compound & space group & method & net moment [μB/atom] \\
\hline
Zn7Ge(SH)16 & C2 & DFT (r2SCAN) & 0.00 \\